Ti3AgAl4 in P2/m, #10
functional: r2SCAN+SOC
density of states within about 0.4 eV of the Fermi level: 0.670 states/eV per atom

Li2CuSn2, (001) film, about 10 Å thick, with Zn for the outermost Li
functional: DFT (r2SCAN)
work function: 4.45 eV

CuAl4 in R-3m, #166
functional: PET-OMAD-S (machine-learned potential)
volume: 15.0 Å³/atom

LuF3 in Pm-3m, #221, Ca_Lu, substituted fraction x = 1/8
functional: DFT (PBEsol)
theoretical widest gap near the Fermi level: 6.645 eV
theoretical gap between filled and empty levels: 0.000 eV

Zr3N2 in R3m, #160
functional: DFT (PBEsol)
formation energy: -1.51 eV/atom

NaCdSbS3 in C2/c, #15
functional: DFT (r2SCAN)
formation energy: -0.82 eV/atom

Cd2SSe in P-1, #2, Cl_S (site 1 of 2), substituted fraction x = 1/9
functional: DFT (r2SCAN)
theoretical widest gap near the Fermi level: 0.329 eV
theoretical gap between filled and empty levels: 0.000 eV

Ca5MnSe6 in C2/m, #12, neutral Mn_i, 36-atom host supercell
functional: DSH
remark: doubtful
theoretical widest gap near the Fermi level: 1.646 eV

KTlS3 in Cc, #9, P_S (next to 2 S), substituted fraction x = 1/24
functional: PBEsol+D3
remark: doubtful
theoretical widest gap near the Fermi level: 0.314 eV

Ti3MoGe8 in Pm, #6
functional: rVV10
remark: doubtful: it includes the strain energy of another functional's geometry
energy of mixing from TiGe2 and MoGe2 in the Pnma structure: 47.60 meV/atom

In4BiTe2 in I41/amd, #141
functional: DFT-LDA
theoretical gap between filled and empty levels: 0.000 eV

CaOBr in C2/m, neutral H interstitial, 24-atom cell
functional: rVV10
theoretical widest gap near the Fermi level: 2.557 eV
theoretical gap between filled and empty levels: 0.000 eV

TaMoSe4, 2D sheet
functional: hybrid DFT (HSE06)
ionization energy: 5.77 eV

In2SnGeO7 in Cm, #8
functional: hybrid DFT (HSE06)
mean distance from Ge to its 4 nearest neighbours: 1.751 Å
mean distance from Sn to its 4 nearest neighbours: 1.958 Å

BaSc4Al5 in P4/mmm
functional: hybrid DFT (HSE06)
density of states within about 0.4 eV of the Fermi level: 0.440 states/eV per atom

La4YIn5 in P4/mmm, #123, (110) surface, 5.4 Å thick film
functional: DFT (r2SCAN)
mean distance to the nearest neighbour: 3.349 Å
distance between the film's outermost nuclei: 3.356 Å
shortest distance between two atoms: 3.225 Å

TiMo3S2Te6 in P3m1, #156, Bi_Te (site 1 of 6), substituted fraction x = 1/24
functional: r2SCAN+rVV10
density of states within about 0.4 eV of the Fermi level: 0.276 states/eV per atom

Sc2CoSi2 in C2/m, #12
functional: MACE-MPA-0 (machine-learned potential)
volume: 16.0 Å³/atom

IrPd2Zn5 in I4/mmm, #139, neutral Pd_Ir, 32-atom host supercell
functional: r2SCAN+SOC
density of states within about 0.4 eV of the Fermi level: 0.276 states/eV per atom

Ta10Ga6C in P-31m, #162, Pb_Ga, substituted fraction x = 1/12
functional: DFT (r2SCAN)
substitution energy: 2.31 eV

Co2AlSi in Fm-3m, #225, (110) surface, 7.9 Å thick film
functional: DFT (r2SCAN)
density of states within about 0.2 eV of the Fermi level: 0.409 states/eV per atom
spin polarisation near the Fermi level: 5.56 %
largest spin moment on one atom: 0.783 μB

Ag5BiTe6 in C2/m, #12, (010) surface, 6.2 Å thick film
functional: DFT (PBEsol)
work function: 4.78 eV

LuCuO2 in R-3m, #166, (11-20) surface, 5.1 Å thick film
functional: DFT (r2SCAN)
electron affinity: 2.00 eV

MgZn2SSe2 in P3m1, #156, (11-20) surface, 8.0 Å thick film
functional: optPBE-vdW
electron affinity: 3.88 eV

La2Sc2N2O3 in Cm, #8
functional: MACE-MPA-0+D3(BJ) (machine-learned potential)
shear modulus (Hill average): 43.42 GPa
Young's modulus (Hill average): 114.8 GPa
highest zone-centre vibration of the computed cell: 639.8 cm⁻¹
energy of mixing from La4N2O3 and Sc4N2O3 in the C2/m structure: 92.50 meV/atom
Poisson's ratio (Hill average): 0.322
longitudinal speed of sound in a polycrystal: 5.580 km/s

La2SnSe5, thin film exposing the (100) face, around 12 Å in thickness, indices relative to the ordered structure's axes
functional: hybrid DFT (HSE06)
work function: 5.45 eV

InGaS2 in I4/mcm, #140, neutral V_S, 32-atom host supercell
functional: DFT (r2SCAN)
mean outward shift of the defect site's first shell of neighbours: -0.255 Å
largest shift of a host atom: 0.280 Å

Rb3AuSn4 in Pmmn, #59, (100) surface, 14.1 Å thick film
functional: DFT-LDA
ionization energy: 2.92 eV

KNaHgTe2 in I-4m2
functional: hybrid DFT (HSE06)
theoretical widest gap near the Fermi level: 0.952 eV
theoretical gap between filled and empty levels: 0.952 eV

Ge3Sb2SeTe5 in Cm, neutral Te vacancy (site 5 of 5), 33-atom cell, from the pure elements
functional: MACE-MPA-0 (machine-learned potential)
remark: doubtful: it includes the strain energy of another functional's geometry
formation energy: 1.08 eV

SrCaSn in F-43m, #216, (110) surface, 13.6 Å thick film
functional: WC
remark: doubtful: it includes the strain energy of another functional's geometry
surface energy: 0.60 J/m2

ZnGa2O4 in Imma, #74, Al_Zn, substituted fraction x = 1/4
functional: AM05
remark: doubtful: it includes the strain energy of another functional's geometry
substitution energy: -2.61 eV